the aqueous cleavage of the Si-N bond of Si(NHSiH3)(OSiH3)(OH)-NHSiH3 (a cluster model of silicon oxynitride) by H3PO4, 3 further explicit waters, etchant at 1 mol/L, associative path; ωB97M-V/SMD//B3LYP-D4 (remark: this method missed its lab check; ωB97M-V's Si-N barriers are far below those from measured etch rates); gas-phase electronic energy component of the Gibbs free energy of activation at 25 °C -128.6 kJ mol⁻¹; implicit-solvent correction to the activation free energy at 25 °C 84.8 kJ mol⁻¹; ZPE correction to the activation free energy at 25 °C 21.4 kJ mol⁻¹; thermal enthalpy term ΔH‡_therm of the Gibbs energy of activation at 25 °C -7.2 kJ mol⁻¹; contribution of the entropy of activation to ΔG‡ at 25 °C (−TΔS‡) 74.6 kJ mol⁻¹
the aqueous cleavage of the In-As bond of InCl2(H2O)-AsH2 (a cluster model of InAs) by water, 3 further explicit waters, in pure water, hydrolysis; ωB97M-V/SMD//B3LYP-D4 (remark: this method missed its lab check; the metal has fewer neighbors than in many solids, so may react far more easily than its film; the metal may hold too few waters; ωB97M-V's barriers on metals are below measured ones); gas-phase electronic energy component of the Gibbs free energy of activation at 25 °C 33.6 kJ mol⁻¹; implicit-solvent correction to the activation free energy at 25 °C 16.9 kJ mol⁻¹; ZPE correction to the activation free energy at 25 °C -6.6 kJ mol⁻¹; thermal enthalpy term ΔH‡_therm of the Gibbs energy of activation at 25 °C -2.4 kJ mol⁻¹; contribution of the entropy of activation to ΔG‡ at 25 °C (−TΔS‡) 50.6 kJ mol⁻¹
Si–H bond-breaking reaction between the F⁻ anion and SiF3-H with water as solvent, microsolvated by 3 extra waters, 1 mol/L etchant, associative route; ωB97M-V/SMD//B3LYP-D4 (remark: this method missed its lab check); gas-phase electronic energy component of the Gibbs free energy of activation at 25 °C 148.0 kJ mol⁻¹; implicit-solvent correction to the activation free energy at 25 °C -77.7 kJ mol⁻¹; ZPE correction to the activation free energy at 25 °C -5.4 kJ mol⁻¹; thermal enthalpy term ΔH‡_therm of the Gibbs energy of activation at 25 °C -8.6 kJ mol⁻¹; contribution of the entropy of activation to ΔG‡ at 25 °C (−TΔS‡) 19.9 kJ mol⁻¹
Si(NH2)F2-NHSiH3 + HF reaction in water (Si–N bond breaking, silicon nitride cluster model), microsolvated by 3 extra waters, 1 mol/L etchant, associative route; ωB97M-V/SMD//B3LYP-D4 (remark: this method missed its lab check; ωB97M-V's Si-N barriers are far below those from measured etch rates); gas-phase electronic energy component of the Gibbs free energy of activation at 25 °C -25.0 kJ mol⁻¹; implicit-solvent correction to the activation free energy at 25 °C 6.2 kJ mol⁻¹; ZPE correction to the activation free energy at 25 °C 4.2 kJ mol⁻¹; thermal enthalpy term ΔH‡_therm of the Gibbs energy of activation at 25 °C -2.2 kJ mol⁻¹; contribution of the entropy of activation to ΔG‡ at 25 °C (−TΔS‡) 55.4 kJ mol⁻¹
rupture of the Si–O linkage of SiF3-OSi(OH)3 (a molecular model of SiO2) on attack by HF together with CH3COOH in water, 3 more waters included explicitly, 1 mol dm⁻³ etchant with its components already associated, proceeds associatively; ωB97M-V/SMD//B3LYP-D4 (remark: this method missed its lab check); gas-phase electronic energy component of the Gibbs free energy of activation at 25 °C 8.1 kJ mol⁻¹; implicit-solvent correction to the activation free energy at 25 °C -51.8 kJ mol⁻¹; ZPE correction to the activation free energy at 25 °C 6.4 kJ mol⁻¹; thermal enthalpy term ΔH‡_therm of the Gibbs energy of activation at 25 °C -2.3 kJ mol⁻¹; contribution of the entropy of activation to ΔG‡ at 25 °C (−TΔS‡) 64.8 kJ mol⁻¹
OH⁻-induced Si–Si bond breaking in water at Si(OH)-Si underneath the dimer of the H-passivated Si9 cage mimicking Si(100), microsolvated by 3 extra waters, 1 mol/L etchant, associative route; ωB97M-V/SMD//B3LYP-D4 (remark: this method missed its lab check); gas-phase electronic energy component of the Gibbs free energy of activation at 25 °C 34.4 kJ mol⁻¹; implicit-solvent correction to the activation free energy at 25 °C 11.2 kJ mol⁻¹; ZPE correction to the activation free energy at 25 °C -1.6 kJ mol⁻¹; thermal enthalpy term ΔH‡_therm of the Gibbs energy of activation at 25 °C -3.7 kJ mol⁻¹; contribution of the entropy of activation to ΔG‡ at 25 °C (−TΔS‡) 11.4 kJ mol⁻¹
the aqueous cleavage of the Ga-N bond of Ga(OH)2(H2O)-NHGa(OH)2(H2O) (a cluster model of GaN) by F⁻, 3 further explicit waters, etchant at 1 mol/L, a path on which the metal first binds the new group; ωB97M-V/SMD//B3LYP-D4 (remark: this method missed its lab check; the metal has fewer neighbors than in many solids, so may react far more easily than its film; the metal may hold too few waters; ωB97M-V's barriers on metals are below measured ones; forms with a further bridge, which can be much lower, were left out); gas-phase electronic energy component of the Gibbs free energy of activation at 25 °C 71.8 kJ mol⁻¹; implicit-solvent correction to the activation free energy at 25 °C -12.8 kJ mol⁻¹; ZPE correction to the activation free energy at 25 °C -7.6 kJ mol⁻¹; thermal enthalpy term ΔH‡_therm of the Gibbs energy of activation at 25 °C -1.2 kJ mol⁻¹; contribution of the entropy of activation to ΔG‡ at 25 °C (−TΔS‡) 2.6 kJ mol⁻¹
the aqueous oxidation of the Si-H bond of Si(GeH3)(OH)2-H (a cluster model of SiGe) by H2O2, 3 further explicit waters, etchant at 1 mol/L, multistep oxidation; ωB97M-V/SMD//B3LYP-D4 (remark: this method missed its lab check); gas-phase electronic energy component of the Gibbs free energy of activation at 25 °C 8.9 kJ mol⁻¹; implicit-solvent correction to the activation free energy at 25 °C 56.8 kJ mol⁻¹; ZPE correction to the activation free energy at 25 °C 1.7 kJ mol⁻¹; thermal enthalpy term ΔH‡_therm of the Gibbs energy of activation at 25 °C -4.8 kJ mol⁻¹; contribution of the entropy of activation to ΔG‡ at 25 °C (−TΔS‡) 61.6 kJ mol⁻¹
reaction of the OH⁻ anion with Si(OSiH3)(OH)F–OSiH3 (model compound for SiO2) that cleaves the Si–O linkage in water, microsolvated by 3 extra waters, 1 mol/L etchant, associative route; ωB97M-V/SMD//B3LYP-D4 (remark: this method missed its lab check); gas-phase electronic energy component of the Gibbs free energy of activation at 25 °C 29.7 kJ mol⁻¹; implicit-solvent correction to the activation free energy at 25 °C 20.7 kJ mol⁻¹; ZPE correction to the activation free energy at 25 °C -1.1 kJ mol⁻¹; thermal enthalpy term ΔH‡_therm of the Gibbs energy of activation at 25 °C -7.6 kJ mol⁻¹; contribution of the entropy of activation to ΔG‡ at 25 °C (−TΔS‡) 17.6 kJ mol⁻¹
the aqueous cleavage of the Ge-S bond of Ge(OH)3-SGeH3 (a cluster model of sulfur-passivated germanium) by HF2⁻, 3 further explicit waters, etchant at 1 mol/L, associative path; ωB97M-V/SMD//B3LYP-D4 (remark: this method missed its lab check); gas-phase electronic energy component of the Gibbs free energy of activation at 25 °C -116.6 kJ mol⁻¹; implicit-solvent correction to the activation free energy at 25 °C 113.3 kJ mol⁻¹; ZPE correction to the activation free energy at 25 °C 9.0 kJ mol⁻¹; thermal enthalpy term ΔH‡_therm of the Gibbs energy of activation at 25 °C -2.7 kJ mol⁻¹; contribution of the entropy of activation to ΔG‡ at 25 °C (−TΔS‡) 59.4 kJ mol⁻¹
wet-etch step in which HF2⁻(aq) breaks the Si-Si bond of SiH(GeH3)2-SiH3 (cluster model of SiGe), microsolvated by 3 extra waters, 1 mol/L etchant, associative route; ωB97M-V/SMD//B3LYP-D4 (remark: this method missed its lab check); gas-phase electronic energy component of the Gibbs free energy of activation at 25 °C 29.9 kJ mol⁻¹; implicit-solvent correction to the activation free energy at 25 °C 38.0 kJ mol⁻¹; ZPE correction to the activation free energy at 25 °C -5.4 kJ mol⁻¹; thermal enthalpy term ΔH‡_therm of the Gibbs energy of activation at 25 °C 1.2 kJ mol⁻¹; contribution of the entropy of activation to ΔG‡ at 25 °C (−TΔS‡) 49.9 kJ mol⁻¹
the aqueous cleavage of the Si-Si bond of SiH(SiH3)F-SiH3 (a cluster model of silicon) by water, 3 further explicit waters, in pure water, associative path; ωB97M-V/SMD//B3LYP-D4 (remark: this method missed its lab check); gas-phase electronic energy component of the Gibbs free energy of activation at 25 °C 112.9 kJ mol⁻¹; implicit-solvent correction to the activation free energy at 25 °C -54.0 kJ mol⁻¹; ZPE correction to the activation free energy at 25 °C -9.3 kJ mol⁻¹; thermal enthalpy term ΔH‡_therm of the Gibbs energy of activation at 25 °C 0.4 kJ mol⁻¹; contribution of the entropy of activation to ΔG‡ at 25 °C (−TΔS‡) 41.4 kJ mol⁻¹
the aqueous cleavage of the Si-N bond of Si(NHSiH3)2F-NHSiH3 (a cluster model of silicon nitride) by HF2⁻ with NH4⁺, 3 further explicit waters, etchant at 1 mol/L, its parts already together, associative path; ωB97M-V/SMD//B3LYP-D4 (remark: this method missed its lab check; ωB97M-V's Si-N barriers are far below those from measured etch rates); gas-phase electronic energy component of the Gibbs free energy of activation at 25 °C -11.9 kJ mol⁻¹; implicit-solvent correction to the activation free energy at 25 °C -5.6 kJ mol⁻¹; ZPE correction to the activation free energy at 25 °C 9.0 kJ mol⁻¹; thermal enthalpy term ΔH‡_therm of the Gibbs energy of activation at 25 °C -2.8 kJ mol⁻¹; contribution of the entropy of activation to ΔG‡ at 25 °C (−TΔS‡) 60.4 kJ mol⁻¹
Si–N bond cleavage by F⁻ in the silicon nitride cluster model Si(OH)3-NH2 in aqueous solution, no further explicit waters, etchant at 1 mol/L, associative path; ωB97M-V/SMD//B3LYP-D4 (remark: this method missed its lab check; with so few waters the separated reactants lie too high, so the etchant seems too reactive; ωB97M-V's Si-N barriers are far below those from measured etch rates); gas-phase electronic energy component of the Gibbs free energy of activation at 25 °C 125.9 kJ mol⁻¹; implicit-solvent correction to the activation free energy at 25 °C -90.2 kJ mol⁻¹; ZPE correction to the activation free energy at 25 °C 13.6 kJ mol⁻¹; thermal enthalpy term ΔH‡_therm of the Gibbs energy of activation at 25 °C -3.4 kJ mol⁻¹; contribution of the entropy of activation to ΔG‡ at 25 °C (−TΔS‡) 7.4 kJ mol⁻¹
SiH(SiH3)2-H + HCl (Si-H cleavage in water, Si cluster model), direct reaction with 1 M pre-associated etchant without forming an adduct, 3 extra explicit solvent waters; ωB97M-V/SMD//B3LYP-D4 (remark: this method missed its lab check); gas-phase electronic energy component of the Gibbs free energy of activation at 25 °C 18.6 kJ mol⁻¹; implicit-solvent correction to the activation free energy at 25 °C 45.1 kJ mol⁻¹; ZPE correction to the activation free energy at 25 °C -3.3 kJ mol⁻¹; thermal enthalpy term ΔH‡_therm of the Gibbs energy of activation at 25 °C 4.3 kJ mol⁻¹; contribution of the entropy of activation to ΔG‡ at 25 °C (−TΔS‡) 41.4 kJ mol⁻¹
aqueous Ta–N bond scission via acid hydrolysis with H3O⁺ in a TaO(OH)2-NHTaO(OH)2 cluster representing the oxidized surface of tantalum nitride, explicit solvation by 3 extra waters, 1 molar etchant, hydrolytic mechanism; ωB97M-V/SMD//B3LYP-D4 (remark: this method missed its lab check; the metal has fewer neighbors than in many solids, so may react far more easily than its film; the metal may hold too few waters; ωB97M-V's barriers on metals are below measured ones; forms with a further bridge, which can be much lower, were left out); gas-phase electronic energy component of the Gibbs free energy of activation at 25 °C 36.2 kJ mol⁻¹; implicit-solvent correction to the activation free energy at 25 °C 13.5 kJ mol⁻¹; ZPE correction to the activation free energy at 25 °C -6.9 kJ mol⁻¹; thermal enthalpy term ΔH‡_therm of the Gibbs energy of activation at 25 °C 0.0 kJ mol⁻¹; contribution of the entropy of activation to ΔG‡ at 25 °C (−TΔS‡) -0.7 kJ mol⁻¹
reaction of the HF2⁻ anion with In(OH)2(H2O)–NHIn(OH)2(H2O) (model compound for InN) that cleaves the In–N linkage in water, 3 additional explicit H₂O, etchant at 1 mol L⁻¹, path starting with binding of the new group at the metal center; ωB97M-V/SMD//B3LYP-D4 (remark: this method missed its lab check; the metal has fewer neighbors than in many solids, so may react far more easily than its film; the metal may hold too few waters; ωB97M-V's barriers on metals are below measured ones; forms with a further bridge, which can be much lower, were left out); gas-phase electronic energy component of the Gibbs free energy of activation at 25 °C 60.2 kJ mol⁻¹; implicit-solvent correction to the activation free energy at 25 °C 17.5 kJ mol⁻¹; ZPE correction to the activation free energy at 25 °C -4.3 kJ mol⁻¹; thermal enthalpy term ΔH‡_therm of the Gibbs energy of activation at 25 °C -1.2 kJ mol⁻¹; contribution of the entropy of activation to ΔG‡ at 25 °C (−TΔS‡) 2.2 kJ mol⁻¹
aqueous oxidation of the Si-Si bond of Si(OH)3-SiH3 (a cluster model of silicon) by H2O2 with F⁻, multi-step oxidation pathway, 3 extra explicit waters, 1 mol L⁻¹ pre-associated etchant; ωB97M-V/SMD//B3LYP-D4 (remark: this method missed its lab check); gas-phase electronic energy component of the Gibbs free energy of activation at 25 °C -28.2 kJ mol⁻¹; implicit-solvent correction to the activation free energy at 25 °C 53.9 kJ mol⁻¹; ZPE correction to the activation free energy at 25 °C 0.6 kJ mol⁻¹; thermal enthalpy term ΔH‡_therm of the Gibbs energy of activation at 25 °C -0.3 kJ mol⁻¹; contribution of the entropy of activation to ΔG‡ at 25 °C (−TΔS‡) 52.2 kJ mol⁻¹
wet-etch step in which aqueous H3PO4 breaks the Si-N bond of SiH(NH2)2-NHSiH3 (a cluster representing high-hydrogen-content nitride or polysilazane), microsolvated by 3 extra waters, 1 mol/L etchant, associative route; ωB97M-V/SMD//B3LYP-D4 (remark: this method missed its lab check; probably overstates the barrier, as another protonated group would leave first; ωB97M-V's Si-N barriers are far below those from measured etch rates); gas-phase electronic energy component of the Gibbs free energy of activation at 25 °C 14.2 kJ mol⁻¹; implicit-solvent correction to the activation free energy at 25 °C 21.1 kJ mol⁻¹; ZPE correction to the activation free energy at 25 °C -11.2 kJ mol⁻¹; thermal enthalpy term ΔH‡_therm of the Gibbs energy of activation at 25 °C -0.4 kJ mol⁻¹; contribution of the entropy of activation to ΔG‡ at 25 °C (−TΔS‡) 0.7 kJ mol⁻¹
hydrolysis of the Si-Si bond in Si(OH)3-SiH3 (a cluster model of silicon) in aqueous solution, no further explicit waters, etchant at 1 mol/L, direct path with no adduct; ωB97M-V/SMD//B3LYP-D4 (remark: this method missed its lab check); gas-phase electronic energy component of the Gibbs free energy of activation at 25 °C 128.8 kJ mol⁻¹; implicit-solvent correction to the activation free energy at 25 °C -9.3 kJ mol⁻¹; ZPE correction to the activation free energy at 25 °C 3.3 kJ mol⁻¹; thermal enthalpy term ΔH‡_therm of the Gibbs energy of activation at 25 °C -1.9 kJ mol⁻¹; contribution of the entropy of activation to ΔG‡ at 25 °C (−TΔS‡) 25.7 kJ mol⁻¹
aqueous-phase Si–N bond scission by F⁻/NH4⁺ in the SiN_x model cluster Si(NHSiH3)2(OH)-NHSiH3, 3 more waters included explicitly, 1 mol dm⁻³ etchant with its components already associated, proceeds associatively; ωB97M-V/SMD//B3LYP-D4 (remark: this method missed its lab check; a lower path may exist; ωB97M-V's Si-N barriers are far below those from measured etch rates); gas-phase electronic energy component of the Gibbs free energy of activation at 25 °C -13.8 kJ mol⁻¹; implicit-solvent correction to the activation free energy at 25 °C 26.0 kJ mol⁻¹; ZPE correction to the activation free energy at 25 °C 10.4 kJ mol⁻¹; thermal enthalpy term ΔH‡_therm of the Gibbs energy of activation at 25 °C -0.9 kJ mol⁻¹; contribution of the entropy of activation to ΔG‡ at 25 °C (−TΔS‡) 57.2 kJ mol⁻¹
the aqueous cleavage of the Si-O bond of Si(OSiH3)(OH)2-OSiH3 (a cluster model of SiO2) by H2PO4⁻, 3 further explicit waters, etchant at 1 mol/L, associative path; ωB97M-V/SMD//B3LYP-D4 (remark: this method missed its lab check); gas-phase electronic energy component of the Gibbs free energy of activation at 25 °C -121.2 kJ mol⁻¹; implicit-solvent correction to the activation free energy at 25 °C 109.7 kJ mol⁻¹; ZPE correction to the activation free energy at 25 °C 4.6 kJ mol⁻¹; thermal enthalpy term ΔH‡_therm of the Gibbs energy of activation at 25 °C -4.2 kJ mol⁻¹; contribution of the entropy of activation to ΔG‡ at 25 °C (−TΔS‡) 67.2 kJ mol⁻¹
SiGe oxide etching by HF2⁻(aq) (cluster Ge(OH)2F-OSiH3, Ge-O bond broken), microsolvated by 3 extra waters, 1 mol/L etchant, associative route; ωB97M-V/SMD//B3LYP-D4 (remark: this method missed its lab check); gas-phase electronic energy component of the Gibbs free energy of activation at 25 °C 95.6 kJ mol⁻¹; implicit-solvent correction to the activation free energy at 25 °C -58.4 kJ mol⁻¹; ZPE correction to the activation free energy at 25 °C -8.1 kJ mol⁻¹; thermal enthalpy term ΔH‡_therm of the Gibbs energy of activation at 25 °C -0.7 kJ mol⁻¹; contribution of the entropy of activation to ΔG‡ at 25 °C (−TΔS‡) 2.6 kJ mol⁻¹
oxidation of the Si–Ge bond in SiGe (modeled by the cluster SiH2(GeH3)-GeH3) by H2O2 combined with NH3 in aqueous solution, multi-step oxidation pathway, 3 extra explicit waters, 1 mol L⁻¹ pre-associated etchant; ωB97M-V/SMD//B3LYP-D4 (remark: this method missed its lab check; ωB97M-V's barriers for Ge and SiGe are far above those from measured etch rates); gas-phase electronic energy component of the Gibbs free energy of activation at 25 °C 82.1 kJ mol⁻¹; implicit-solvent correction to the activation free energy at 25 °C -57.8 kJ mol⁻¹; ZPE correction to the activation free energy at 25 °C 8.7 kJ mol⁻¹; thermal enthalpy term ΔH‡_therm of the Gibbs energy of activation at 25 °C -1.3 kJ mol⁻¹; contribution of the entropy of activation to ΔG‡ at 25 °C (−TΔS‡) 59.0 kJ mol⁻¹
aqueous cleavage of the Si-O bond of Si(OH)2-O in the ring Si(OH)2O(SiH2O)3 (a cluster model of SiO2) by OH⁻, microsolvated by 3 extra waters, 1 mol/L etchant, associative route; ωB97M-V/SMD//B3LYP-D4 (remark: this method missed its lab check); gas-phase electronic energy component of the Gibbs free energy of activation at 25 °C 38.7 kJ mol⁻¹; implicit-solvent correction to the activation free energy at 25 °C 19.2 kJ mol⁻¹; ZPE correction to the activation free energy at 25 °C 0.0 kJ mol⁻¹; thermal enthalpy term ΔH‡_therm of the Gibbs energy of activation at 25 °C -5.2 kJ mol⁻¹; contribution of the entropy of activation to ΔG‡ at 25 °C (−TΔS‡) 12.6 kJ mol⁻¹
the aqueous oxidation of the Si-Si bond of Si(OSiH3)(SiH3)(OH)-SiH3 (a cluster model of silicon with oxygen) by peracetic acid, 3 further explicit waters, etchant at 1 mol/L, multistep oxidation; ωB97M-V/SMD//B3LYP-D4 (remark: this method missed its lab check); gas-phase electronic energy component of the Gibbs free energy of activation at 25 °C 33.3 kJ mol⁻¹; implicit-solvent correction to the activation free energy at 25 °C -9.4 kJ mol⁻¹; ZPE correction to the activation free energy at 25 °C 1.7 kJ mol⁻¹; thermal enthalpy term ΔH‡_therm of the Gibbs energy of activation at 25 °C -0.1 kJ mol⁻¹; contribution of the entropy of activation to ΔG‡ at 25 °C (−TΔS‡) 55.9 kJ mol⁻¹
SiF2-Si bond cleavage on model Si(100) (edge of a Si10 cage, H caps, etching species: HF, solvent: water), microsolvated by 3 extra waters, 1 mol/L etchant, associative route; ωB97M-V/SMD//B3LYP-D4 (remark: this method missed its lab check; B3LYP-D4 and ωB97M-V disagree, so the saddle may be misplaced); gas-phase electronic energy component of the Gibbs free energy of activation at 25 °C 34.6 kJ mol⁻¹; implicit-solvent correction to the activation free energy at 25 °C -19.1 kJ mol⁻¹; ZPE correction to the activation free energy at 25 °C -6.1 kJ mol⁻¹; thermal enthalpy term ΔH‡_therm of the Gibbs energy of activation at 25 °C 2.9 kJ mol⁻¹; contribution of the entropy of activation to ΔG‡ at 25 °C (−TΔS‡) 45.9 kJ mol⁻¹
oxidation of the Si–Si bond in the silicon cluster model SiH2(OH)-Si(SiH3)3 by HO2⁻ in aqueous solution, 3 extra explicit H2O, [etchant] = 1 M, multistep oxidation pathway; ωB97M-V/SMD//B3LYP-D4 (remark: this method missed its lab check); gas-phase electronic energy component of the Gibbs free energy of activation at 25 °C 6.8 kJ mol⁻¹; implicit-solvent correction to the activation free energy at 25 °C 21.7 kJ mol⁻¹; ZPE correction to the activation free energy at 25 °C 1.8 kJ mol⁻¹; thermal enthalpy term ΔH‡_therm of the Gibbs energy of activation at 25 °C -2.8 kJ mol⁻¹; contribution of the entropy of activation to ΔG‡ at 25 °C (−TΔS‡) 6.1 kJ mol⁻¹
aqueous cleavage of the Si-N bond of Si(OSi(OH)3)(OH)2-NHSiH3 (a cluster model of nitride with silica on it) by HF, microsolvated by 3 extra waters, 1 mol/L etchant, associative route; ωB97M-V/SMD//B3LYP-D4 (remark: this method missed its lab check; ωB97M-V's Si-N barriers are far below those from measured etch rates); gas-phase electronic energy component of the Gibbs free energy of activation at 25 °C -32.8 kJ mol⁻¹; implicit-solvent correction to the activation free energy at 25 °C -8.1 kJ mol⁻¹; ZPE correction to the activation free energy at 25 °C 20.1 kJ mol⁻¹; thermal enthalpy term ΔH‡_therm of the Gibbs energy of activation at 25 °C -4.4 kJ mol⁻¹; contribution of the entropy of activation to ΔG‡ at 25 °C (−TΔS‡) 61.5 kJ mol⁻¹
aqueous In(OH)2(H2O)-NH2 + HBr reaction (In–N cleavage, InN cluster model), 1 M pre-complexed etchant, +3 explicit H2O, new metal-ligand bond forms first; ωB97M-V/SMD//B3LYP-D4 (remark: this method missed its lab check; the metal has fewer neighbors than in many solids, so may react far more easily than its film; the metal may hold too few waters; ωB97M-V's barriers on metals are below measured ones); gas-phase electronic energy component of the Gibbs free energy of activation at 25 °C 38.4 kJ mol⁻¹; implicit-solvent correction to the activation free energy at 25 °C 4.6 kJ mol⁻¹; ZPE correction to the activation free energy at 25 °C -4.7 kJ mol⁻¹; thermal enthalpy term ΔH‡_therm of the Gibbs energy of activation at 25 °C -0.2 kJ mol⁻¹; contribution of the entropy of activation to ΔG‡ at 25 °C (−TΔS‡) 1.5 kJ mol⁻¹
Ge–F bond cleavage in Ge(OH)3-F by H3PO4 in aqueous solution, microsolvated by 3 extra waters, 1 mol/L etchant, associative route; ωB97M-V/SMD//B3LYP-D4 (remark: this method missed its lab check); gas-phase electronic energy component of the Gibbs free energy of activation at 25 °C -141.5 kJ mol⁻¹; implicit-solvent correction to the activation free energy at 25 °C 114.6 kJ mol⁻¹; ZPE correction to the activation free energy at 25 °C 6.2 kJ mol⁻¹; thermal enthalpy term ΔH‡_therm of the Gibbs energy of activation at 25 °C -6.3 kJ mol⁻¹; contribution of the entropy of activation to ΔG‡ at 25 °C (−TΔS‡) 67.7 kJ mol⁻¹
aqueous Ga(OH)2(H2O)-SbH2 + HCl reaction (Ga–Sb cleavage, GaSb cluster model), 1 M pre-complexed etchant, +3 explicit H2O, new metal-ligand bond forms first; ωB97M-V/SMD//B3LYP-D4 (remark: this method missed its lab check; the metal has fewer neighbors than in many solids, so may react far more easily than its film; the metal may hold too few waters; ωB97M-V's barriers on metals are below measured ones); gas-phase electronic energy component of the Gibbs free energy of activation at 25 °C 147.0 kJ mol⁻¹; implicit-solvent correction to the activation free energy at 25 °C -30.0 kJ mol⁻¹; ZPE correction to the activation free energy at 25 °C -17.0 kJ mol⁻¹; thermal enthalpy term ΔH‡_therm of the Gibbs energy of activation at 25 °C -1.2 kJ mol⁻¹; contribution of the entropy of activation to ΔG‡ at 25 °C (−TΔS‡) 2.3 kJ mol⁻¹